Calculated properties

compound	symmetry	theory	density [g cm⁻³]	E_hull (compound itself excluded from the hull) [meV per atom]	cohesive energy per atom [eV atom⁻¹]	electronic DOS g(EF) [per eV per atom]
Gd6SiSb2	P-62m	DFT (PBE)	7.94	-26	4.36	1.35
Pd₃In	Pm3̄m	DFT (PBE)	10.95	26	3.79	0.86
Mn3FeSb4	C2/m	DFT (r2SCAN)	7.01	40	3.20	0.41
BaTiSe₃	P6₃/mmc	DFT (PBE)	5.33	11	4.52	0.303